First-principles data

chd adsorbed on Mo(110) precovered with 2.3 (Cp) per nm² (1.75 nm² cell, chd: 1,3-cyclohexadiene) was studied in rev-vdW-DF2, where its minimum bond length from adsorbed-species carbon to surface molybdenum equals 2.14 Å, its minimum bond length from adsorbed-species hydrogen to surface molybdenum equals 1.95 Å, its longest C-C bond length in the adsorbate equals 1.53 Å and its d(C–H) in the adsorbate equals 1.19 Å.